First-principles data

Calculations on one adsorbed Cu atom at a B-type step (triangular microfacet) of Cu(111) with an alternating Cu–Mn step edge with transition-state theory on RPBE with PBEsol's prefactor (remark: the same calculation in r2SCAN+rVV10 missed its lab check on barriers; the added element's arrangement is assumed; the prefactor is assumed, and may be tenfold off) yield a step-down rate per path via exchange with a step-edge atom at 25 °C of 3.6e+10 s⁻¹ and a step-down rate per path via exchange with a step-edge atom at 100 °C of 8e+10 s⁻¹.